Calculated properties

Formula, Space group, Case, Method, Remark, Result, measured
ThCo3, R-3m, +0.5% biaxial strain in the (0001) plane, PET-OMat-S (machine-learned potential), -, volume 14.9 Å³ per atom, -
Sc2Y2AlN5, R3m, +0.75% biaxial strain in the (0001) plane, DFT-PBEsol, -, εzz (z normal to the (0001) plane) -0.357 %, -
B1 ZnO, -, -1% biaxial strain in the (110) plane, HSE06@PBE, -, calculated smallest valence-to-conduction band gap at the same k-point 3.397 eV, unstrained ZnO (P63mc): band gap 3.2 eV (300 K)
wurtzite BP, -, -, DFT (LDA), -, frequency of the lowest Γ-point optical mode (negative values denote imaginary frequencies) 217.9 cm^-1, -
AuCdPb8, C222, -, DFT-r2SCAN, doubtful, density of states N(E) averaged over approximately EF ± 0.2 eV 0.369 states/eV per atom, -
CuPt-ordered In2PAs, -, +1% biaxial strain in the (0001) plane, DFT-PBEsol, -, volume 27.0 Å³ per atom, -
YAlN2, R3m, at 1.5 GPa, DFT-PBEsol, -, length of lattice vector a 3.363 Å; length of lattice vector c 17.03 Å; theoretical density 4.298 g/cm3; mean nearest-neighbour distance 1.982 Å; average of the 4 shortest interatomic distances from the Y site 2.188 Å, -
MoNiSi, F-43m, on the lattice of TaNiSi, DFT-PBE, -, frequency of the lowest Γ-point optical mode (negative values denote imaginary frequencies) 218.4 cm^-1, -